Computed values

According to r2SCAN meta-GGA, the (0 0 1) Pd2Mo surface (Immm, no. 71) has a vacuum work function of 5.07 eV. According to r2SCAN meta-GGA, interstitial H in Ni31Si12 (P321) has a H binding energy (one added atom) of -0.32 eV, a change in cell volume induced by one extra hydrogen atom of 3.4 Å³ and a change in total cell magnetisation on addition of one hydrogen atom of 0.00 μB. According to HSE06 hybrid DFT, Ta7LuO19 (P-6c2, no. 188) has a volume of 12.2 A^3/atom. According to r²SCAN+rVV10, Co2CdO4 spinel has a mass density of 6.79 g/cm³, an energy relative to competing phases of 1 meV/atom and a cohesive energy of 4.61 eV per atom. At the r2SCAN meta-GGA level, AlGa11Si36C36N12 (Cm, no. 8) shows a volume of 10.5 A^3/atom. At the r2SCAN meta-GGA level, the (1 0 1) MnP-type PtSi surface shows a surface energy per unit area of 1.39 J/m². According to HSE06 hybrid DFT, CdHgMg2Se4 (I-42m, no. 121) has a volume of 27.7 A^3/atom. At the RPBE level, the (0 1 0) orthorhombic Cu2GeSe3 surface shows a ΔE_O (RPBE) of 2.21 eV.